- Ca₆VN₅ (space group P6₃/mcm, #193): DFT-r2SCAN r.m.s. amplitude of thermal vibration of Ca along the c-axis at T = 298 K 0.103 Å, root-mean-square displacement of calcium perpendicular to the c axis at 298 K 0.099 Å, r.m.s. amplitude of thermal vibration of V along the c-axis at T = 298 K 0.092 Å, root-mean-square displacement of vanadium perpendicular to the c axis at 298 K 0.067 Å, r.m.s. amplitude of thermal vibration of N along the c-axis at T = 298 K 0.125 Å, root-mean-square displacement of nitrogen perpendicular to the c axis at 298 K 0.090 Å
- Sr₂SnSe₃F₂ (space group Pnma, #62): DFT-r2SCAN Sr a-axis RMS displacement at 298 K 0.098 Å, r.m.s. amplitude of vibration of strontium parallel to the b axis at 298 K 0.109 Å, r.m.s. amplitude of thermal vibration of Sr along the c-axis at T = 298 K 0.096 Å, Sn a-axis RMS displacement at 298 K 0.101 Å, r.m.s. amplitude of vibration of tin parallel to the b axis at 298 K 0.093 Å, r.m.s. amplitude of thermal vibration of Sn along the c-axis at T = 298 K 0.107 Å
- RbK₂Zn₂F₇ (space group I4/mmm, #139): DFT-r2SCAN r.m.s. amplitude of thermal vibration of F along the c-axis at T = 298 K 0.114 Å, root-mean-square displacement of fluorine perpendicular to the c axis at 298 K 0.122 Å
- Gd₃MnGaS₇ (space group P6₃, #173): DFT-r2SCAN r.m.s. amplitude of thermal vibration of Gd along the c-axis at T = 298 K 0.093 Å, root-mean-square displacement of gadolinium perpendicular to the c axis at 298 K 0.091 Å, r.m.s. amplitude of thermal vibration of Mn along the c-axis at T = 298 K 0.094 Å, root-mean-square displacement of manganese perpendicular to the c axis at 298 K 0.100 Å, r.m.s. amplitude of thermal vibration of Ga along the c-axis at T = 298 K 0.078 Å, root-mean-square displacement of gallium perpendicular to the c axis at 298 K 0.094 Å
- Sr3InP3 (space group Pnma): r²SCAN+rVV10 P a-axis RMS displacement at 298 K 0.099 Å, r.m.s. amplitude of vibration of phosphorus parallel to the b axis at 298 K 0.091 Å, r.m.s. amplitude of thermal vibration of P along the c-axis at T = 298 K 0.102 Å
- PbSb2O6-type strontium metaantimonate (space group P3̄1m, #162): DFT-r2SCAN r.m.s. amplitude of thermal vibration of Sr along the c-axis at T = 298 K 0.076 Å, root-mean-square displacement of strontium perpendicular to the c axis at 298 K 0.093 Å, r.m.s. amplitude of thermal vibration of Sb along the c-axis at T = 298 K 0.077 Å, root-mean-square displacement of antimony perpendicular to the c axis at 298 K 0.060 Å, r.m.s. amplitude of thermal vibration of O along the c-axis at T = 298 K 0.091 Å, root-mean-square displacement of oxygen perpendicular to the c axis at 298 K 0.084 Å
- Ca2HfO4 (space group Pbam): DFT-r2SCAN Ca a-axis RMS displacement at 298 K 0.068 Å, r.m.s. amplitude of vibration of calcium parallel to the b axis at 298 K 0.084 Å, r.m.s. amplitude of thermal vibration of Ca along the c-axis at T = 298 K 0.067 Å, Hf a-axis RMS displacement at 298 K 0.065 Å, r.m.s. amplitude of vibration of hafnium parallel to the b axis at 298 K 0.059 Å, r.m.s. amplitude of thermal vibration of Hf along the c-axis at T = 298 K 0.055 Å
- indium antimonate (space group Cmmm, #65): DFT-r2SCAN O a-axis RMS displacement at 298 K 0.077 Å, r.m.s. amplitude of vibration of oxygen parallel to the b axis at 298 K 0.092 Å, r.m.s. amplitude of thermal vibration of O along the c-axis at T = 298 K 0.065 Å
- SrMg₂(PO₄)₂ (space group P3̄, #147): DFT-r2SCAN r.m.s. amplitude of thermal vibration of Sr along the c-axis at T = 298 K 0.095 Å, root-mean-square displacement of strontium perpendicular to the c axis at 298 K 0.111 Å, r.m.s. amplitude of thermal vibration of Mg along the c-axis at T = 298 K 0.093 Å, root-mean-square displacement of magnesium perpendicular to the c axis at 298 K 0.099 Å, r.m.s. amplitude of thermal vibration of P along the c-axis at T = 298 K 0.091 Å, root-mean-square displacement of phosphorus perpendicular to the c axis at 298 K 0.086 Å
- WSeS (space group P-3m1): r²SCAN+rVV10 r.m.s. amplitude of thermal vibration of W along the c-axis at T = 298 K 0.074 Å, root-mean-square displacement of tungsten perpendicular to the c axis at 298 K 0.057 Å, r.m.s. amplitude of thermal vibration of Se along the c-axis at T = 298 K 0.079 Å, root-mean-square displacement of selenium perpendicular to the c axis at 298 K 0.068 Å, r.m.s. amplitude of thermal vibration of S along the c-axis at T = 298 K 0.079 Å, root-mean-square displacement of sulfur perpendicular to the c axis at 298 K 0.070 Å
- Na2Sb2(C2O4)F6 (space group C2/c): DFT-r2SCAN C a-axis RMS displacement at 298 K 0.116 Å, r.m.s. amplitude of vibration of carbon parallel to the b axis at 298 K 0.116 Å, r.m.s. amplitude of thermal vibration of C along the c-axis at T = 298 K 0.158 Å, O a-axis RMS displacement at 298 K 0.140 Å, r.m.s. amplitude of vibration of oxygen parallel to the b axis at 298 K 0.124 Å, r.m.s. amplitude of thermal vibration of O along the c-axis at T = 298 K 0.196 Å
- Rb₂CuTaSe₄ (space group Fddd, #70): r²SCAN+rVV10 Rb a-axis RMS displacement at 298 K 0.159 Å, r.m.s. amplitude of vibration of rubidium parallel to the b axis at 298 K 0.162 Å, r.m.s. amplitude of thermal vibration of Rb along the c-axis at T = 298 K 0.163 Å, Cu a-axis RMS displacement at 298 K 0.108 Å, r.m.s. amplitude of vibration of copper parallel to the b axis at 298 K 0.159 Å, r.m.s. amplitude of thermal vibration of Cu along the c-axis at T = 298 K 0.166 Å